Computed values

Calculations on a C atom (in C6H15O3Ti; bonded to 3 H and C; one of 4 alike) of the adsorbed product of the step O-Ti(OiPr)3* + H2O → O-Ti(OH)(OiPr)2* + iPrOH (earlier: Ti(OiPr)4 binds at O-H and loses OiPr as iPrOH) on hydroxylated monoclinic HfO2(-111), with 2.3 terminal OH and 2.3 bridging OH per nm² (coverage 0.76 per nm²) with PBEsol ΔSCF on r²SCAN+rVV10 geometries (remark: not checked against measurements; the product may have lower forms) yield a core-level C 1s binding-energy shift (relative to C bonded to 3 H and C in gaseous Ti(OiPr)4) of -0.43 eV.
With HSE06-D3(BJ)//r²SCAN+rVV10, we obtain for the etch step (*Ge)GeF3 + Br(g) → *Ge• + GeBrF3(g) (Br• breaking the last Ge-Ge back bond; once the site has reacted with 2 F2) on Ge(100)(2×1)-F, one F atop each dimer atom (periodic surface cell, 1.28 nm² in area) (remark: this method missed its lab check on barriers; a barrierless path may exist; any barrier to the etchant's arrival is left out; its electronic state is in doubt; semilocal DFT tends to lower or remove radicals' barriers; the saddle covers only a later part of the step) an E<sub>TS</sub> − E<sub>IS</sub> of -0.07 eV.
Calculations on the reaction Sc(CF3COO)* + 2 F* → Sc vacancy + ScF2(CF3COO)(g) at a top Sc atom (originally bonded to 5 F) on fivefold site on the (100) surface of ScF<sub>3</sub> (periodic surface cell, 1.62 nm² in area) with ωB97M-V//r²SCAN+rVV10 (remark: not checked against measurements; includes a rearrangement of the surface; the vacancy's form may be peculiar to r2SCAN+rVV10) yield an etch product desorption energy of 5.93 eV.
Calculations on a C atom (in C10H10Ni; bonded to H and 2 C, and to Si of the surface) of reacted NiCp2 (turned into C11H13Ni (with CH3 from the slab, on Si)) on (101) surface of α-cristobalite SiO<sub>2</sub> bearing 2.4 trimethylsiloxy and 2.4 OH groups per square nanometer (θ = 0.61 nm⁻²) with r²SCAN+rVV10 (remark: one of several forms of this termination; other products may be lower) yield a r(C-H) of 1.10 Å, a d<sub>min</sub>(C–C) of 1.52 Å, a largest bond length d(C–C) of 1.56 Å, a C–Si(surf) bond length of 1.88 Å and a vertical distance above the highest heavy atom of the adsorbate-free surface of -0.3 Å.
Calculations on the reaction Cl(g) → Cl(surface) on Cl-adsorbed Ru(10-10) (θ = 17.4 Cl/nm², initially adsorbate-free surface) (periodic surface cell, 0.92 nm² in area) with rev-vdW-DF2//r²SCAN+rVV10 (remark: r2SCAN+rVV10 missed its lab check; a rebuilt layer, which a real surface needn't reach; its electronic state is in doubt; r2SCAN+rVV10's magnetism here may be an artefact) yield an avg. reaction energy, zero to current coverage of -2.79 eV.
With PBEsol on r²SCAN geometries, we obtain for an Au interstitial defect (Au<sub>i</sub>) in NbC in Fm-3m (remark: not checked against measurements; the ideal crystal is unstable in this method; it pushes an atom of C off its site) a heat of solution of Au from bulk gold of 8.37 eV.
Calculations on the reaction F* + BF2* → BF3 (ligand's removal by a reducing agent's fragment; following BF3 → BF2* + F*; the grafted B is bonded to two Co of the surface) on Co(0001) surface, no adsorbates or surface termination groups (slab model with a 0.84 nm² lateral cell) with RPBE//r²SCAN+rVV10 (remark: not checked against measurements) yield an overall reaction energy, products separated of -1.20 eV, a pre-desorption reaction energy (to adsorbed products) of -0.51 eV and an energy of desorption of the gaseous product of -0.69 eV.
Calculations on the reaction COH* → CO* + H* on Mo/Si-terminated tetragonal MoSi2(110) with harmonic transition-state theory on r²SCAN+rVV10//rev-vdW-DF2 (remark: the same calculation in rev-vdW-DF2 missed its lab check on barriers) yield a log10(k<sub>f</sub>/s⁻¹) at 200 °C of 3.2, a log10(k<sub>f</sub>/s⁻¹) at 300 °C of 4.9, a log10(k<sub>f</sub>/s⁻¹) at 400 °C of 6.1 and a log10 k<sub>b</sub> (s⁻¹ per site, unit coverages) at 300 °C of -3.4.
With r²SCAN, we obtain for Al<sub>2</sub>O<sub>3</sub>/Al<sub>0.25</sub>Ga<sub>0.75</sub>N(0001) interface with a nearby nitrogen vacancy (6.1 Å into the Al0.25Ga0.75N from interface 2, the N face, (000-1), of Al0.25Ga0.75N against Al2O3, at a site bonded to 4 Ga, Fermi level at the VBM of Al0.25Ga0.75N, against N2 molecules) (remark: one site in one model; not checked against measurements) a formation energy, charge state +2 of 1.11 eV, a formation energy, charge state +1 of 1.55 eV, a formation energy, charge state 0 of 4.24 eV and a formation energy, charge state -1 of 7.02 eV.
Calculations on Ru incorporated on the Ti sublattice (Ru<sub>Ti</sub>) in rutile TiO<sub>2</sub> (μ<sub>tot</sub>(q = +1) = 3 μB, μ<sub>tot</sub>(q = 0) = 2 μB, q = +1 in a metastable atomic configuration) with DD-r²SCAN + one-dimensional multiphonon theory with HSE06 coupling (remark: depends on the cell's size; the host also self-traps holes; other routes probably dominate; such values missed their lab check badly, and real capture can be far faster) yield a σ<sub>p</sub>(T = 300 K) for direct multiphonon capture of a hole at a defect of charge 0 of 2.1e-21 cm².
With r²SCAN, we obtain for Pd interstitial migration in wurtzite ZnO in P6<sub>3</sub>mc (path: the lowest for long-range travel, charge 0) (remark: a rival form or path lies close; not checked against measurements) an activation volume for migration (positive when the barrier increases with pressure) of 0.4 Å3, a strain derivative of the migration barrier for biaxial strain in the (001) plane (tensile positive) of -7 meV/%, a minimum strain derivative of the migration barrier over orientations, uniaxial stress along [100] (tensile strain positive) of -7 meV/% and a largest (most positive) strain coefficient of the migration energy among orientations, under uniaxial tension along [100] of 3 meV/%.
With r²SCAN+rVV10, we obtain for the reaction Si-N + H2 → Si-H + H-N of one molecule with one Si-N bond in amorphous Hf2Si2O5N2 (at one 1.69 Å bond picked as typical, with the attacked Si bonded to 2 O and 2 N, and the leaving N to 3 Si at angles of 120° and 151° to the bond) (remark: not checked against measurements; a learned potential made the glass; the search is unsure in glasses with a metal) an encounter complex energy relative to the infinitely separated molecule and glass of -0.29 eV.
With PBEsol, we obtain for a (111) superlattice of perovskite CaTiO3 and CaHfO3 (2 and 2 cation planes in turn, stress-free) (remark: not checked against measurements) an energy of formation from the perovskites, 0.5 CaTiO<sub>3</sub> + 0.5 CaHfO<sub>3</sub> of 65.6 meV per formula unit.
Calculations on an O atom (neighbours Zn at 1.94 Å (which has 4 O), Zn at 1.98 Å (4 O), Zn at 2.02 Å (4 O), In at 2.13 Å (4 O); 2.59 Å from the defect) at an O vacancy holding two H (charge 0; as two H on metals; the missing O was bonded to 1 In and 3 Zn; nearest metals Zn at 1.8 Å, In at 1.8 Å, Zn at 2.2 Å, Zn at 2.7 Å and In at 3.2 Å) in amorphous In-Zn oxide (In:Zn = 1:2) with LAK ΔSCF on r²SCAN geometries (remark: not checked against measurements; a learned potential made the glass) yield an E<sub>B</sub>(O 1s) − ⟨E<sub>B</sub>(O 1s, defect-free film)⟩ of -0.01 eV.
With r²SCAN+rVV10, we obtain for the reaction Si-O + CH3OH → Si-OCH3 + H-O of one molecule with one Si-O bond in H-free amorphous silicon oxycarbide with 9 at.% C (Si<sub>42</sub>C<sub>10</sub>O<sub>64</sub> model) (a single typical 1.67 Å bond between the attacked Si (bound to 3 O, 1 C) and the leaving O (bound to 2 Si, bond angle 131°)) (remark: barely checked against measurements; the glass is a bond-switching model; probably about 0.2 eV too low, to judge by coupled cluster on molecules) a relative TS energy ΔE<sub>TS</sub> (w.r.t. the gas-phase reactant and guest-free glass) of 1.85 eV.
Calculations on the Se-Au pair (Se<sub>Si</sub>–Au<sub>Si</sub>) in diamond cubic Si in Fd-3m (lowest-energy configuration for each charge state) with DD-r²SCAN yield a ΔV<sub>rel</sub> (q = -1, E<sub>F</sub> = E<sub>V</sub>) of 7.9 Å3, a defect relaxation volume in charge state -1 at E<sub>F</sub> = E<sub>CBM</sub> of 10.7 Å3, a strain derivative of the defect formation energy, dE_f/dε, for biaxial tension in the (001) plane, q = -1, E<sub>F</sub> at the VBM of -62 meV/%, a minimum ∂E<sub>form</sub>/∂ε over orientations, uniaxial tension along [110] with lateral relaxation, charge state -1, Fermi level at E<sub>v</sub> of -33 meV/% and a strain coefficient of the formation energy (tension positive) for uniaxial loading along [110] with free lateral relaxation, most positive over orientations, charge -1, Fermi level at E<sub>V</sub> of -25 meV/%.
Calculations on a ferroelectric Pca2_1 ZrO<sub>2</sub>(001) film sandwiched between W(110) electrodes under short-circuit conditions (8 cation planes thick, bcc W strained to fit the film, abrupt single-domain model, polarization counted from cubic fluorite, with 1 O removed for each outermost cation at its top interface) with r²SCAN+rVV10 (remark: not checked against measurements; such voltages were far off in lab checks, mostly with the wrong sign) yield a V<sub>bi</sub> at D = 0 (top electron barrier minus bottom) of -0.79 V.
With HSE06 on r²SCAN geometries, we obtain for an O atom (bonded to 2 In and 2 Zn at 2.04 to 2.17 Å) in amorphous In-Zn oxide (In:Zn = 1:3) (defect-free, quenched sample 5) (remark: such values missed their lab check; a learned potential made the glass; the sign means little, as η is near 1) a C_Q(¹⁷O) of 2.63 MHz.
Calculations on the Sc-F pair (Sc<sub>Si</sub>–F<sub>C</sub>) in 4H-SiC (4H polytype, charge +2, on the C site with 4 Si at 1.88 to 1.90 Å and the Si site with 4 C at 1.88 to 1.89 Å, atom: F with 3 Si at 1.87 to 2.35 Å and 1 Sc at 2.09 Å, part of the defect) with r²SCAN yield a QTAIM atomic charge of F in the ground state of -0.91 e.
Calculations on a suspended 0.77 nm diameter [100]-oriented nanowire of Pt<sub>2</sub>Si in I4/mmm (12 atoms per unit cell, composition Pt<sub>8</sub>Si<sub>4</sub>) with PBEsol on rescaled r²SCAN geometries (remark: not checked against measurements) yield an energy ΔE above the bulk crystalline phase (T = 0 K) of 1.050 eV atom⁻¹ and an excess energy per unit nominal surface area at 0 K of 2.12 J/m2.
Calculations on an O atom (bonded to 3 In and 1 Zn; 2.34 Å from the defect) at an O vacancy holding one H (charge +1; as H on metal; the missing O was bonded to 2 In, 1 Ga and 1 Zn; nearest metals Ga at 1.8 Å, Zn at 2.3 Å, In at 2.6 Å, In at 2.9 Å and In at 3.1 Å) in amorphous mixed oxide of indium, gallium and zinc in the atomic proportions 3:1:1 with r²SCAN (remark: such values missed their lab check; a learned potential made the glass) yield a C_Q(¹⁷O) of 4.11 MHz and a quadrupolar asymmetry parameter η<sub>Q</sub> of 0.53.
Calculations on Pt incorporated on the Al sublattice (Pt<sub>Al</sub>) in AlGa<sub>7</sub>As<sub>8</sub> in F-43m (atomically ordered alloy, each species in equilibrium with its pure elemental phase) with r²SCAN with HSE06 band edges (remark: not checked against measurements) yield a formation energy ΔE<sub>f</sub> with the Fermi level at the center of the bandgap of 2.28 eV and a stable charge state q at midgap E<sub>F</sub> of 0.00 e.
Calculations on lead-doped 4H-SiC (P6_3mc) with [Pb_C] = 7.6×10²⁰ cm⁻³ (1.56% of that sublattice) (periodic array of neutral dopants, site beside 4 Si (hexagonal), at the undoped r2SCAN lattice, a competing form, moved to the site beside 4 Si (quasi-cubic), site symmetry 3m) with r²SCAN (remark: not checked against measurements) yield an energy above the ground-state defect configuration with 3m site symmetry of 0.08 eV, a mean radius R<sub>1</sub> of the first coordination shell of Pb of 2.303 Å, a shortest nearest-neighbour bond length at the lead atom of 2.298 Å, a maximum Pb–ligand bond length of 2.305 Å and a distance of Pb from the ideal lattice position of 0.05 Å.
With B3LYP-D4/C-PCM, we obtain for Si–Si bond oxidation in SiH<sub>2</sub>(OH)-SiF<sub>3</sub> (Si cluster model) by aqueous HO<sub>2</sub>⁻ (microsolvated by 3 additional H2O, c(etchant) = 1 mol/L, oxidation in multiple steps) (remark: this method missed its lab check; counts from a minimum that may not be reached) a Gibbs free energy increase at 25 °C between the two points that define the ωB97M-V barrier of 50.2 kJ/mol.